Simulation summary

When AlCuRu (F-43m) is calculated with DFT (PBEsol), the longitudinal speed of sound in a polycrystal is 5.033 km/s, the transverse speed of sound in a polycrystal is 1.484 km/s and the elastic Debye temperature is 205.7 K.
We ran DFT (PBE) on cubic GeSe and found that its longitudinal speed of sound in a polycrystal is 4.624 km/s, its transverse speed of sound in a polycrystal is 2.851 km/s and its elastic Debye temperature is 331.2 K.
When ZnCd3S4 (P-43m) is calculated with CHGNet 0.3.0 (machine-learned potential), the longitudinal speed of sound in a polycrystal is 3.889 km/s, the transverse speed of sound in a polycrystal is 1.560 km/s and the elastic Debye temperature is 180.7 K.
We ran PET-OMat-S (machine-learned potential) on SnSi7 (P-43m) (on the lattice of GeSi7) and found that its longitudinal speed of sound in a polycrystal is 7.243 km/s, its transverse speed of sound in a polycrystal is 3.969 km/s and its elastic Debye temperature is 479.3 K.